Calculated properties

Crystal	Symmetry	Theory	E_f [eV atom⁻¹]
ordered Hf0.5Zr0.5Ni	Pmma	DFT (r2SCAN)	-0.48
CuBe2P2N5	Cmc21	r²SCAN+rVV10	-0.81
calcium cobalt silicide CaCoSi2	P21/m	DFT (r2SCAN)	-0.53
K2PtAg3	P63/mmc	r²SCAN+rVV10	-0.02
intermetallic Mn2Pd5Al	Pbam	DFT (r2SCAN)	-0.64
Ba2NiPtO6	Pmn21	r²SCAN+U	-1.84
KCu2NiO6	Cmcm	DFT (r2SCAN)	-0.85
Ta11Se2S3	P21/m	r²SCAN+rVV10	-0.53
Cu3TaTe4	P-43m	r²SCAN+rVV10	-0.29
YZr8Al2Pb4N4	Pm	DFT (PBEsol)	-0.99
strontium bismuth telluride Sr8Bi2Te5	I4/mmm	r²SCAN+rVV10	-1.61
Na4Ga3Ge3O12(OH)	Cc	DFT (r2SCAN)	-1.92
Ge4Se7F2	C2221	r²SCAN+rVV10	-0.72
intermetallic TaNiPd2	I4/mmm	DFT (LDA)	-0.46
nickel hydride Ni7H8	Fm-3m	DFT (r2SCAN)	-0.01
intermetallic CaNiIr	Imma	DFT (PBEsol)	-0.35